[HSE06 ΔSCF on r2SCAN+rVV10 geometries] hydroxylated α-cristobalite SiO2(101) (single silanols, 4.9 OH/nm²), N atom (in C8H26N4Zr; bonded to 2 C and Zr; one of 2 alike) of reacted Zr(NMe2)4 (turned into C8H26N4Zr (with H2 from the slab, on O)), adsorbed at an areal density of 0.61/nm² (remark: not checked against measurements; other products may be lower): core-level shift (CLS) of N 1s relative to N with 2 C and one Zr as bonded neighbours in the isolated Zr(NMe2)4 molecule = 0.60 eV
[harmonic transition-state theory on optB88-vdW//rev-vdW-DF2] the reaction Ni(CH2CHCH2)(CH2CCH2)* → Ni(CH2CHCH2)* + CH2CCH2* on Ni-terminated δ-Ni2Si(100) (axes b < a < c) (remark: the same calculation in rev-vdW-DF2 missed its lab check on barriers): 200 °C forward rate constant, log10(k/s⁻¹) = 7.3, 300 °C forward rate constant, log10(k/s⁻¹) = 8.3, 400 °C forward rate constant, log10(k/s⁻¹) = 8.9, log10(k_rev/s⁻¹) at 300 °C, per site at unit coverages = 9.0
[ωB97M-V//ωB97X-D3(BJ)] the product complex of the gas-phase abstraction MoO2Cl2 + SiH3 → MoO2Cl + SiH3Cl, doublet (remark: not checked against measurements): H − H(separated reactants) at 298 K = -118.1 kJ mol⁻¹
[HSE06] O on S's site in free-standing monolayer MoS2 (2H) under 2% biaxial compression: equilibrium charge state at midgap = 0.00 e, one and only stable charge state = 0.00 e